Simulation summary

a shorted capacitor of polar (Pca21) Hf0.5Zr0.5O2 (111) between Pt(111) electrodes, 6 cation planes thick, ordered alloy, fcc Pt strained to fit the film, abrupt single-domain model, polarization counted from cubic fluorite, with 1/2 N added for each outermost cation at its top interface, polarized away from the top interface, at the interface that the polarization points away from by r²SCAN+rVV10 (remark: not checked against measurements; an electrode reconstructed) -> distance between the film's outermost cation plane and the first electrode plane 3.58 Å, rumpling of the electrode's first atomic plane 0.54 Å, areal Bader charge density of the nearer half of the electrode 1.62 e/nm², mean N Bader charge (outermost N sites of the film) -0.33 e, mean O Bader charge (outermost O sites of the film) -1.22 e, signed distance from the film's outermost cation plane to its outermost nitrogen atom (outward positive) 1.91 Å
MFM capacitor at V = 0 (film: Pca21 Hf0.5Zr0.5O2 (111), both electrodes: Ru (0001)), 6 cation planes thick, ordered alloy, hcp Ru strained to fit the film, abrupt single-domain model, polarization counted from cubic fluorite, with Mo in place of the metal of the electrode's first plane at its top interface, polarized away from the top interface, at the interface that the polarization points away from by r²SCAN+rVV10 (remark: not checked against measurements) -> distance between the film's outermost cation plane and the first electrode plane 2.84 Å, rumpling of the electrode's first atomic plane 0.33 Å, areal Bader charge density of the nearer half of the electrode 2.65 e/nm², mean O Bader charge (outermost O sites of the film) -1.30 e, signed distance from the film's outermost cation plane to its outermost oxygen atom (outward positive) 1.29 Å